Ca3Al2Si2 (Immm) | DFT-r2SCAN | density of states within about 0.2 eV of the Fermi level: 0.248 states/eV per atom
Hf (Fm-3m) | DFT-PBEsol | density of states within about 0.2 eV of the Fermi level: 1.419 states/eV per atom | mean Fermi velocity: 4.817 10⁵ m/s | shear modulus (Hill average): 49.10 GPa | Young's modulus (Hill average): 128.0 GPa | energy relative to the hcp structure: 70.00 meV/atom | Poisson's ratio (Hill average): 0.304 [measured: Hf (P63/mmc): shear modulus = 55.8 GPa (polycrystal average from elastic constants); Hf (hcp, P63/mmc): Young's modulus = 138 GPa, Poisson's ratio = 0.289]
ordered Ge0.75Sn0.25 (P-4m2) | DFT-PBEsol (remark: doubtful) | density of states within about 0.2 eV of the Fermi level: 0.057 states/eV per atom
Ga3Nb (I4/mmm), +1.5% biaxial strain in the (001) plane | DFT (LDA) | density of states within about 0.2 eV of the Fermi level: 0.159 states/eV per atom | mean Fermi velocity: 3.432 10⁵ m/s | energy relative to the unstrained cell: 7.374 meV/atom | mean in-plane stress, positive in tension: 5.069 GPa